Calculated properties

| Crystal | Symmetry | Case | Functional | Result |
|---|---|---|---|---|
| BiIn2Se4I | Pnma | - | G0W0 from r2SCAN (with r2SCAN's spin-orbit coupling added) | calculated lowest direct energy gap at the G0W0 level including spin–orbit interaction 2.03 eV; lowest direct bandgap relative to the fundamental bandgap (one-shot GW with spin-orbit interaction) 0.06 eV |
| NiV2Te2O10 | P-1 | - | r2SCAN+U | D_calc 5.35 g cm⁻³; energy relative to competing phases -9 meV/atom |
| Y2ZnS4 | Pnma | - | r2SCAN+U, at the ground state's structure | Ce(III) 5d level depth below E_C (est.) 0.30 eV |
| Sr2AlO3F | P4/nmm | - | r2SCAN meta-GGA | shear modulus 67 GPa; elastic modulus 168 GPa |
| Zn2SiO4 | Pbca | interstitial Al | r2SCAN, against HSE06's band edges | trap depth of the deepest defect level, relative to the nearest band edge 1.29 eV |
| Bi3Ga5O12 | Ia-3d | copper in an interstitial position (Cu_i) | r2SCAN, against HSE06's band edges | E_C − E_D 0.80 eV; E_A − E_V 3.60 eV; trap depth of the deepest defect level, relative to the nearest band edge 1.27 eV |
| Co4Rh | I4/m | - | r2SCAN meta-GGA | calculated band-gap energy 0.00 eV |
| TiRh3 | Pm-3m | - | phonons alone in r2SCAN, at 300 K | electronic mean free path ℓ at T = 300 K calculated with r²SCAN 7.1 nm |